According to MACE-MPA-0 (machine-learned potential), tetragonal intermetallic RhCd2 [P4/mmm, No. 123] (+0.8% (001) biaxial strain) has an energy relative to the unstrained cell of 0.809 meV/atom and a mean in-plane stress, positive in tension of 0.727 GPa. At the rigid-ion Morse (force field) level, BaCaTi2O6 [P4/mmm] (-0.8% uniaxial strain along [110]) shows an energy relative to the unstrained cell of 0.632 meV/atom and a uniaxial stress, positive in tension of -2.105 GPa. At the SevenNet-l3i5 (machine-learned potential) level, monoclinic chromium molybdenum nitride CrMoN2 [Cm, No. 8] (+1.2% (100) biaxial strain) shows an energy relative to the unstrained cell of 4.819 meV/atom and a mean in-plane stress, positive in tension of 6.957 GPa. At the GFN1-xTB (tight binding) level, Ti3VC2N2 [R-3m] (+1.6% uniaxial strain along [0001], other dimensions held) shows an energy relative to the unstrained cell of 3.018 meV/atom and a uniaxial stress, positive in tension of 5.917 GPa.